Computed values

| Compound | Symmetry | System | Theory | Remark | Result |
|---|---|---|---|---|---|
| Ti5Co4Al | P4/mmm | (101) surface, 11.3 Å film | PBEsol | - | net moment 0.21 μB per atom |
| orthorhombic Cu₄Au₅Pd | Cmmm, No. 65 | - | SevenNet-0 (machine-learned potential) | - | volume 15.4 Å³ per atom |
| rhombohedral Sb₂STe₂ | R3̄m, No. 166 | arsenic dopant on an antimony site (AsSb), site fraction 1/14 | HISS | - | computed widest gap near the Fermi level 0.630 eV; computed gap between filled and empty levels 0.630 eV |
| Hf3Zr3GaBi2 | P-62m | - | PBEsol | - | density of states within about 0.2 eV of the Fermi level 0.376 states/eV per atom; shear modulus (Hill average) 56.90 GPa; Young's modulus (Hill average) 146.7 GPa; elastic constant C11 198.6 GPa; elastic constant C12 86.65 GPa; elastic constant C13 83.18 GPa |
| Hf4SeS | P-6m2 | N substituting for S, 1 in 4 | r²SCAN | - | density of states within about 0.4 eV of the Fermi level 0.340 states/eV per atom |
| monoclinic Ni₅O₈ | C2/m, No. 12 | neutral nickel vacancy (VNi) (site 1 of 3), 26-atom supercell | HSE06 | not the ground state | computed widest gap near the Fermi level 0.966 eV; computed gap between filled and empty levels 0.966 eV; net spin moment of the cell 8 μB; largest spin moment on one atom 1.588 μB |
| L12 CuPd₃ | - | (111) surface, film 11.0 angstroms in thickness | r²SCAN | - | work function 5.12 eV |
| orthorhombic Fe₄Pt₃Re | Fmm2, No. 42 | - | PET-OMat-S (machine-learned potential) | not the ground state | shear modulus (Hill average) 113.7 GPa; Young's modulus (Hill average) 299.7 GPa; highest zone-centre vibration of the computed cell 268.9 cm⁻¹; energy of mixing from ReFe and PtFe in the Pmma structure 111.1 meV/atom; Poisson's ratio (Hill average) 0.318; longitudinal speed of sound in a polycrystal 5.126 km/s |
| TaVW4 | P4/mmm | (110) surface, 8.9 Å film | r²SCAN | - | density of states within about 0.2 eV of the Fermi level 0.670 states/eV per atom |
| trigonal Ti₄CSb₂P | P3̄m1, No. 164 | - | r²SCAN | - | density of states within about 0.4 eV of the Fermi level 0.596 states/eV per atom |
| hexagonal SnMn₃Ge₂ | P6/mmm, No. 191 | silicon dopant on a germanium site (SiGe), site fraction 1/12 | PBEsol | - | substitution energy -0.26 eV |
| Fe2Co4NiPd3 | P1 | - | PET-OMat-S (machine-learned potential) | - | shear modulus (Hill average) 62.18 GPa; Young's modulus (Hill average) 164.5 GPa; highest zone-centre vibration of the computed cell 262.2 cm⁻¹; energy of mixing from FeCo2Ni2 and FeCo2Pd2 in the C2/m structure 11.63 meV/atom; Poisson's ratio (Hill average) 0.323; longitudinal speed of sound in a polycrystal 4.973 km/s |
| orthorhombic AlRhHf | Pnma, No. 62 | - | r2SCAN+SOC | - | density of states within about 0.4 eV of the Fermi level 0.462 states/eV per atom |
| Cu3Al | P3m1 | (11-20) surface, 5.3 Å film | r2SCAN+D4 | - | work function 4.26 eV |
| rhombohedral Ti₂MgCaO₆ | R3, No. 146 | gallium dopant on a magnesium site (GaMg), site fraction 1/4 | PBEsol | - | net spin moment of the cell 0.993 μB; largest spin moment on one atom 0.101 μB |
| Pd₈Te | - | (110)-oriented slab, ca. 12 Å thick, outermost palladium exchanged for platinum | vdW-DF2 | - | density of states within about 0.2 eV of the Fermi level 1.097 states/eV per atom |